With DFT-r2SCAN, we obtain for a Re dopant on a Sc site in ordered Sc0.125Al0.875N [Cm] (chemically ordered alloy) a Bader charge of the Re atom (defect charge +4) of 2.40 e, a Bader charge of the Re atom (defect charge +3) of 2.19 e, a Bader charge of the Re atom (defect charge +2) of 1.96 e, a Bader charge of the Re atom (defect charge +1) of 1.63 e, a Bader charge of the Re atom (defect charge 0) of 1.24 e and a Bader charge of the Re atom (defect charge -2) of 0.20 e.
Calculations on Re on Al's site in wurtzite AlN [P63mc] with DFT-r2SCAN yield a Bader charge of the Re atom (defect charge +4) of 2.43 e, a Bader charge of the Re atom (defect charge +3) of 2.21 e, a Bader charge of the Re atom (defect charge +2) of 1.97 e, a Bader charge of the Re atom (defect charge +1) of 1.64 e, a Bader charge of the Re atom (defect charge 0) of 1.24 e and a Bader charge of the Re atom (defect charge -1) of 0.90 e.
With DFT-r2SCAN, we obtain for Re on Si's site in alpha-Si3N4 [P31c] (on the 6c site with 4 N neighbours at a mean 1.74 Å) (remark: this charge state isn't settled) a Bader charge of the Re atom (defect charge -3) of 0.77 e and a Bader charge of the Re atom (defect charge -4) of 0.32 e.
Calculations on a Re dopant on a Zr site in ferroelectric orthorhombic ZrO2 with DFT-r2SCAN yield a Bader charge of the Re atom (defect charge +3) of 3.07 e, a Bader charge of the Re atom (defect charge +2) of 2.84 e, a Bader charge of the Re atom (defect charge +1) of 2.59 e, a Bader charge of the Re atom (defect charge 0) of 2.28 e, a Bader charge of the Re atom (defect charge -1) of 1.88 e and a Bader charge of the Re atom (defect charge -2) of 1.46 e.
Calculations on a Re dopant on a C site in 3C-SiC [F-43m] with DFT-r2SCAN yield a Bader charge of the Re atom (defect charge +3) of -0.82 e, a Bader charge of the Re atom (defect charge +2) of -1.06 e, a Bader charge of the Re atom (defect charge +1) of -1.27 e and a Bader charge of the Re atom (defect charge 0) of -1.57 e.